First-principles data

| compound | space group | functional | theoretical onset above band gap [eV] | onset of direct absorption at 10 per μm [eV] | direct absorption at 589 nm [per μm] | efficiency of an ideal solar cell 0.5 μm thick by direct absorption [%] |
|---|---|---|---|---|---|---|
| Pb(SeH)I | #186 | r2SCAN+rVV10 shifted to the HSE06 gap | 0.79 | 3.40 | 0.00 | 2.1 |
| copper platinum gallium oxide CuPtGaO4 | #74 | r2SCAN shifted to the HSE06 gap | 0.37 | 1.97 | 18 | 20.5 |